{"compound": "otherwise H-covered Ge (001)-2×1 surface with +1.5% in-plane lattice strain", "system": "reaction B2H6(g) → BH3* + BH3(g) (dissociative adsorption) at the two atoms of one dimer (bare Ge and bare Ge), in-plane supercell area 2.64 nm²", "method": "r2SCAN+rVV10", "d(B-Ge) of the new bond, product [Å]": 2.22}
{"compound": "sapphire (Al2O3)", "system": "Fe in an interstitial position, lowest formation energy configuration for each q", "method": "DD-r2SCAN", "remark": "not checked against measurements", "relaxation volume in charge state +1 with the Fermi level at the valence band maximum [Å3]": 11.3, "Ω_rel for q = +1 with E_F at the conduction-band minimum [Å3]": 19.3}